First-principles data

NbTaC2 (P4/mmm) / MACE-MPA-0 (machine-learned potential) / elastic constant C44 165.3 GPa
ZrCoH3 (zirconium cobalt trihydride) (Cmcm), non-spin-polarized / r²SCAN / volume 8 Å³ per atom